DFT results

clean monoclinic HfO2(-111) slab, F atom (in C5HF6O2; bonded to C, and to Hf of the surface) of reacted hexafluoroacetylacetone (enol) (split into C5HF6O2 (on Hf) and H (on O)), θ = 0.76 nm⁻²; r2SCAN ΔSCF on r2SCAN+rVV10 geometries (remark: not checked against measurements; other products may be lower); F 1s chemical shift relative to F bonded to C in gas-phase Hhfac, mean over 3 alike atoms -0.81 eV; initial-state part of the F 1s shift (relative to F bonded to C in gaseous Hhfac, a mean over 3 such atoms) 0.77 eV; final-state (screening) part of the F 1s shift (relative to F bonded to C in gaseous Hhfac, a mean over 3 such atoms) -1.58 eV